First-principles data

At the r2SCAN ΔSCF on r2SCAN+rVV10 geometries level, a Cl atom (bonded to Si of the surface) of reacted BCl3 (split into BCl2 (on Si) and Cl (on Si)) on bare Si(111), with adatoms and rest atoms (2×2) (coverage 0.65 per nm²) (remark: its lab check passed, but had no case like this; the real surface's full reconstruction is left out; other products may be lower) shows a Cl 2p3/2 core ionization energy (relative to the vacuum level of the surface with no adsorbate, calibrated using one experimental peak) of 204.02 eV.
According to HSE06 ΔSCF on r2SCAN+rVV10 geometries, a Cl atom (in Cl3Zr; bonded to Zr, and to Ga of the surface; one of 2 alike) of reacted ZrCl4 (split into Cl3Zr (on Ga and O) and Cl (on Ga)) on clean (010) surface of β-Ga2O3 (at a coverage of 0.73/nm²) (remark: its lab check passed, but had no case like this; the surface is metastable, as it has a lower form; other products may be lower) has a Cl 2p3/2 core ionization energy (relative to the vacuum level of the surface with no adsorbate, calibrated using one experimental peak) of 204.68 eV.
According to r2SCAN ΔSCF on r2SCAN+rVV10 geometries, a Cl atom (bonded to Al, and to Cu of the surface; one of 2 alike) of intact adsorbed AlMeCl2 on pristine Cu(111) (at a coverage of 1.14/nm²) (remark: its lab check passed, but had no case like this) has a Cl 2p3/2 binding energy (referenced to the Fermi level, calibrated to one measured line) of 198.57 eV.
According to HSE06 ΔSCF on r2SCAN+rVV10 geometries, a Cl atom (bonded to W, and to Hf of the surface; one of 3 alike) of intact adsorbed WCl6 on hydroxyl-covered monoclinic HfO2(-111) with OH densities of 2.3 nm⁻² (terminal) and 2.3 nm⁻² (bridging) (at a coverage of 0.76/nm²) (remark: its lab check passed, but had no case like this; at best metastable, as a reacted form is lower; a bond of the surface opens) has a Cl 2p3/2 core ionization energy (relative to the vacuum level of the surface with no adsorbate, calibrated using one experimental peak) of 204.00 eV.
At the PBEsol ΔSCF on r2SCAN+rVV10 geometries level, a Cl atom (bonded to Nb; Cl-Nb 2.37 Å) of intact adsorbed NbCl5 on pristine α-Al2O3(0001) (at a coverage of 0.73/nm²) (remark: its lab check passed, but had no case like this; at best metastable, as a reacted form is lower; less sure, as electrons probably drifted into a level that the hole pulls down) shows a Cl 2p3/2 core ionization energy (relative to the vacuum level of the surface with no adsorbate, calibrated using one experimental peak) of 203.40 eV.
According to PBEsol ΔSCF on HSE06 geometries, an added Cl atom (bonded to 3 Al at 2.26 to 2.44 Å; 5.2 Å into the amorphous Al2O3 from the interface) at an O vacancy with added Cl (charge +1; 5.2 Å into the amorphous Al2O3 from the interface) in a stack of amorphous InGaZnO4 capped with amorphous Al2O3 (remark: atoms' shifts narrowly missed their lab check; one small model of the interface) has a core-level Cl 2p3/2 binding energy (on a scale that puts the mean O 1s line of the amorphous Al2O3 at 531 eV, calibrated to one measured line of each element) of 200.32 eV.
According to HSE06 ΔSCF on r2SCAN+rVV10 geometries, a Cl atom (in Cl2HO3Si; bonded to Si; one of 2 alike) of the adsorbed product of the step O-SiHCl2* + O3 → O-SiCl2(OOOH)* (earlier: SiHCl3 binds at O-H and loses Cl as HCl) on silanol-terminated SiO2 (α-cristobalite, (101) face) with 4.9 single ≡Si–OH sites per nm² (at a coverage of 0.61/nm²) (remark: its lab check passed, but had no case like this; the product may have lower forms) has a Cl 2p3/2 core ionization energy (relative to the vacuum level of the surface with no adsorbate, calibrated using one experimental peak) of 206.11 eV.
At the PBEsol ΔSCF on r2SCAN+rVV10 geometries level, a Cl atom (in Cl2HHfO; bonded to Hf; accepting an H bond from O; one of 2 alike) of the adsorbed product of the step O-HfCl3* + H2O → O-HfCl2(OH)* + HCl (earlier: HfCl4 binds at O-H and loses Cl as HCl) on hydroxylated (001) surface of monoclinic ZrO2 with 7.5 bridging OH groups per nm² (at a coverage of 0.93/nm²) (remark: its lab check passed, but had no case like this; the product may have lower forms) shows a Cl 2p3/2 core ionization energy (relative to the vacuum level of the surface with no adsorbate, calibrated using one experimental peak) of 203.26 eV.
According to PBEsol ΔSCF on r2SCAN+rVV10 geometries, a Cl atom (bonded to Ta) of intact adsorbed TaCl5 on bare GaN(10-10) (coverage 1.01 per nm²) (remark: its lab check passed, but had no case like this; partly dissociated, with a bond stretched by over 18%) has a Cl 2p3/2 core ionization energy (relative to the vacuum level of the surface with no adsorbate, calibrated using one experimental peak) of 203.40 eV.